Computed values

Formula; Space group; Theory; Enthalpy of formation [eV/atom]
GeO8Sn2Zn2; C2; r²SCAN; -1.69